Simulation summary

According to r2SCAN, N on O's site next to Zr on La's site in hexagonal La2O3 in P-3m1 (in its lowest form at each charge) (remark: not checked against measurements) has a relaxation volume (charge -2, Fermi level at the valence band top) of 0.4 Å³, a relaxation volume (charge -2, Fermi level at the conduction band bottom) of -0.2 Å³, a slope of the formation energy with tensile biaxial strain in the (001) plane (charge -2, Fermi level at the valence band top) of -83 meV/%, a slope of the formation energy with tensile strain under uniaxial stress along [100] (charge -2, Fermi level at the valence band top, minimum over orientations) of -81 meV/% and a slope of the formation energy with tensile strain under uniaxial stress along [100] (charge -2, Fermi level at the valence band top, maximum over orientations) of 17 meV/%.
According to harmonic transition-state theory on rev-vdW-DF2, the surface reaction Si₃H₈(ad) → SiH₃SiH₂SiH₂(ad) + H(ad) on the Si termination of tetragonal WSi₂(112) in the presence of preadsorbed Si (14.5 atoms per nm²) (periodic surface cell of 1.24 square nanometres) (remark: this method missed its lab check on clean surfaces' barriers; the surface itself rearranges; an adsorbed state may be short-lived; the barrier may be far too high, as the path may not begin at the reactant's lowest pose; the search may have missed a lower arrangement of the layer) has a log10 of the backward rate constant in s⁻¹ (300 °C, per site at unit coverages) of -2.7.
According to ωB97M-V/C-PCM//B3LYP-D4, neutral hydrolysis of the W–N bond of WO₂(OH)-NHWO₂OH (a model cluster for the oxidized tungsten nitride surface) in water (hydrolytic cleavage in neat water with 3 additional explicit waters) (remark: this method missed its lab check; the metal has fewer neighbors than in many solids, so may react far more easily than its film; the metal may hold too few waters; ωB97M-V's barriers on metals are below measured ones; forms with a further bridge, which can be much lower, were left out) has a Gibbs energy barrier at 25 °C (largest rise from the reactants or any minimum reached first) of 32.9 kJ/mol and a log10 of the Eyring rate per bond in s⁻¹ (25 °C, in pure water) of 7.0.
According to r2SCAN+rVV10, the band of the Si-C stretch of CH3 bonded to Si (one mode per cell) at the reacting site after the step SiH3CH3(g) → SiH2CH3* + H* (at the two atoms of one dimer (bare Si and bare Ge)) on silicon (001) (clean, 2x1 reconstruction) (slab model with a cell area of 2.4 nm²) (remark: the product may have lower forms) has a mean length of the stretching bonds of 1.868 Å and a Cartesian force constant between the bond's two atoms (along the bond) of 14.5 eV/Å².
According to HSE06 ΔSCF on r2SCAN geometries, the Zr-Hf pair (Zr_Al–Hf_Al) in alpha-alumina in R3̄c (charge 0, atom: Zr with 6 O at 2.08 to 2.19 Å and 1 Hf at 2.60 Å, part of the defect) (remark: such values missed their lab check, which had only other elements; less sure, as charge may have moved towards the hole) has a core-level Zr 3d binding-energy shift (relative to Zr on Al's site at charge +1) of -3.79 eV.
At the binary-encounter-Bethe (BEB) theory on G0W0 levels//ωB97X-D3(BJ) level, gaseous HfOF (name: fluorooxohafnium) (remark: not checked against measurements) shows a peak total electron-impact ionization cross section of 7.72 Å² and an electron energy at the peak of the ionization cross section of 83 eV.
At the harmonic transition-state theory on optB88-vdW//rev-vdW-DF2 level, the reaction Ti(N(CH3)2)2(NH3)Cl2* → Ti(N(CH3)2)2(NH2)Cl2* + H* on N/Ti-terminated TiN(100) (remark: the same calculation in rev-vdW-DF2 missed its lab check on barriers) shows a log10 of the forward rate constant in s⁻¹ (200 °C) of -1.3, a log10 of the forward rate constant in s⁻¹ (300 °C) of 1.1, a log10 of the forward rate constant in s⁻¹ (400 °C) of 2.7 and a log10 of the backward rate constant in s⁻¹ (300 °C, per site at unit coverages) of 3.4.
According to HSE06 (partly with r2SCAN force constants) + T-matrix and Boltzmann transport, Al-site Ru (Ru_Al) in zinc blende aluminum phosphide (charge state +1, free-carrier scattering neglected, defect concentration 1 × 10²⁰ cm⁻³, T = 300 K, RTA) (remark: the same calculation in r2SCAN missed its lab check on dopants that give free carriers; the defect's scattering is probably a little low) has a phonon frequency (below which 50% of the heat is carried) of 2.4 THz and a phonon mean free path (below which 50% of the heat is carried) of 98 nm.
According to rev-vdW-DF2, an adatom of Ni on free-standing monolayer GeSe (puckered) has a most stable charge with Fermi level in mid gap of 0.00 e.
At the r2SCAN level, an O atom (bonded to 1 In and 2 Ga; 2.71 Å from the defect) at an O vacancy holding one H (charge -1; as H on metal; the missing O was bonded to 2 In and 1 Zn; nearest metals In at 1.8 Å, In at 1.9 Å, Zn at 2.2 Å, Ga at 3.3 Å and Zn at 3.5 Å) in amorphous InGaZnO₄ quenched at 3 K/ps (remark: such values missed their lab check; a learned potential made the glass; it may ionize in a larger cell; metals trap two of the electrons, and in HSE06 such forms are almost never as stable as charge +1) shows a quadrupole coupling C_Q of ¹⁷O of 5.63 MHz and a field-gradient asymmetry η of 0.36.
According to r2SCAN, BP (F-43m) with C on 6.25% of the P sites (2.7×10²¹ cm⁻³) (periodic array of neutral dopants, at the undoped r2SCAN lattice, site symmetry -43m) (remark: not checked against measurements) has a mean nearest-neighbor distance of C of 1.722 Å, a displacement of C from the lattice site of 0.00 Å and a mean nearest-neighbor distance of the replaced atom in the undoped host of 1.964 Å.
At the PBEsol ΔSCF on HSE06 geometries level, a Si atom (bonded to 3 O at 1.62 to 1.68 Å and 1 Si at 2.60 Å; 1.4 Å from the defect's centre; 3.2 Å into the amorphous SiO2 from the interface) at an O vacancy (charge 0; 3.4 Å into the amorphous SiO2 from the interface) in a stack of (001)-oriented monoclinic HfO₂ on amorphous SiO₂ (remark: atoms' shifts narrowly missed their lab check; one small model of the interface; the frozen core made Si's shifts 12% too large in test molecules) shows a core-level Si 2p binding-energy shift (relative to the mean line inside the amorphous SiO2 without the defect) of -0.37 eV, an initial-state part of the Si 2p shift (relative to the mean line inside the amorphous SiO2 without the defect) of 0.35 eV and a final-state (screening) part of the Si 2p shift (relative to the mean line inside the amorphous SiO2 without the defect) of -0.72 eV.
At the PBEsol level, calcium-doped wurtzite ZnS (4.17% of cation sites) (fully relaxed Zn₄₆Ca₂S₄₈ supercell, one special quasi-random structure) (remark: not checked against measurements) shows a longitudinal sound speed along c at open circuit of 5.72 km/s.
According to harmonic transition-state theory on RPBE//rev-vdW-DF2, the reaction HCl* → Cl* + H* on Si-terminated CoSi2(111) precovered with 5.4 N per nm² (1.12 nm² cell) (remark: the surface itself rearranges; counts from the reactant's rearranged layer; may include a further rebuilding of the surface; the layer is metastable) has a log10 of the reaction probability per collision from the gas (300 °C, if the layer doesn't block it) of -4.5.
According to DD-PBE0 on HSE06 geometries, the Ti-Li pair (Ti_Al–Li_Al) in wurtzite aluminum nitride in P6₃mc (charge -2, spin 1/2, about Cs symmetry, nucleus: Al with 4 N at 1.85 to 1.90 Å, 3.21 Å from the atom with the most spin, mean of 2 alike) (remark: the isotropic part lacks core polarization) has an isotropic ²⁷Al hyperfine coupling a of 9.15 MHz and an axial ²⁷Al hyperfine coupling b (A∥ = a + 2b) of 0.87 MHz.
According to HSE06, Sb-site Cr (Cr_Sb) in rhombohedral antimony telluride in R3̄m (remark: an unsure finite-size correction; this method missed its lab check on levels) has a zero phonon line (electron capture at charge 0) of 0.31 eV.
According to harmonic transition-state theory on optB88-vdW//rev-vdW-DF2, the reaction Ru(C6H6)(chd)* → Ru(C6H6)* + chd* on Ru(10-15) precovered with 1.2 chd per nm² (1.69 nm² cell, chd: 1,3-cyclohexadiene) (remark: the same calculation in rev-vdW-DF2 missed its lab check on clean surfaces' barriers; DFT didn't follow the whole path; may be too fast, as any rise to the separated fragments isn't counted) has a log10 of the reaction probability per collision from the gas (300 °C, if the layer doesn't block it) of 0.0.
According to ωB97X-D3(BJ), the gas-phase protonolysis TS for GeCl₃OH + H₂O → GeCl₂(OH)₂ + HCl (on the singlet surface) has a H-Cl distance (forming bond) of 1.72 Å and a H-Cl Mayer bond order (forming bond) of 0.36.
At the rev-vdW-DF2 level, indiffusion of atomic fluorine at the nickel/silicon-terminated NiSi(010) surface (axis setting b < a < c, 1.7 F atoms nm⁻², from the most stable adsorption site to that in the 0–2.15 Å depth window) (remark: not checked against measurements; the saddle leads to a state with a displaced host atom) shows an overall barrier (without zero-point energy) of 3.89 eV.
According to RPBE on r2SCAN geometries, Na on Zr's site in amorphous Cu50Zr50 (mean over sites) (remark: not checked against measurements; a learned potential made the glass; only 1 site gave a value) has a substitution energy (against bulk Na and bulk Zr) of 1.58 eV.
According to transition-state theory on rev-vdW-DF2//r2SCAN+rVV10, the reaction Si2H6 → SiH3* + SiH3* (dissociative adsorption) on unpassivated Al(111) surface (1.10 nm² simulation cell) (remark: r2SCAN+rVV10 missed its lab check on barriers; a lower path may exist) has a log10 of the rate constant of crossing the barrier in s⁻¹ (from the adsorbed state, 300 °C) of 1.9 and a log10 of the rate constant of crossing the barrier in s⁻¹ (from the adsorbed state, 400 °C) of 3.6.
At the TASK level, an O vacancy near the interface of orthorhombic HfO₂(100) on amorphous Al₂O₃ (site with 2 Al and 2 Hf neighbors in amorphous Al₂O₃, 0.1 Å away from interface 2) (remark: one site in one model; a lower structure may be missing; the same calculation in HSE06 missed its lab check) shows a transition level above valence band of orthorhombic HfO2 (+2/0) of 3.98 eV.
According to r2SCAN on HSE06 geometries, Mn on Ga's site next to a vacancy of N in wurtzite GaN in P63mc (charge +3, spin 2, about Cs symmetry) has a net spin on all the Ga atoms of 0.12 electrons, a net spin on all the Mn atoms of 3.78 electrons and a net spin on all the N atoms of 0.10 electrons.
According to r2SCAN+rVV10, the reaction Al-O + HF → Al-F + H-O of one molecule with one Al-O bond in amorphous-phase MgAl₂O₄ (single site picked for low TS energy, d(Al–O) = 1.76 Å, attacked Al coordination 4 O, leaving O coordination 2 Al + 1 Mg, angles to the bond at that O = 109°, 151°) (remark: a learned potential made the glass; other bonds change too) has a zero-point correction to the energy of the molecule beside the bond before it reacts (relative to the free gas and the empty glass) of 0.06 eV.